LiVAs (P4/nmm) by r2SCAN => calculated E_gap 0.00 eV
U2Si (P-3m1) by r2SCAN => calculated E_gap 0.00 eV
LiBaN (P4_2/mmc) by HSE06 => calculated E_gap 0.30 eV
ordered In0.5Ga0.5Te (C2/m) by r2SCAN => calculated E_gap 0.68 eV
K2MnRuO4 (P2/m) by r2SCAN+U => calculated E_gap 0.26 eV
K4PtTe4 (Pmmm) by HSE06 => calculated E_gap 0.00 eV
Gd2FeI2 (R-3m) by r2SCAN+rVV10 => calculated E_gap 0.00 eV
RbLi6Se3 (P-3m1) by r2SCAN => calculated E_gap 0.00 eV
RbFeBr3 (Ibam) by r2SCAN => calculated E_gap 0.71 eV
FeVMoO7 (P2/m) by PBE => calculated E_gap 1.34 eV
Cs3Sc2Br9 (R-3m) by r2SCAN+rVV10 => calculated E_gap 3.25 eV
Na2H2F3(HF2) (Cm) by DD-r2SCANH => calculated E_gap 13.99 eV
Ca(BH4)2 (C2) by r2SCAN => calculated E_gap 5.50 eV
Cd2O(OH)2 (P-3m1) by r2SCAN+D3 => calculated E_gap 1.29 eV
Rb3As7 (Cc) by r2SCAN+rVV10 => calculated E_gap 1.88 eV
CeNiBi (F-43m) by r2SCAN => calculated E_gap 0.00 eV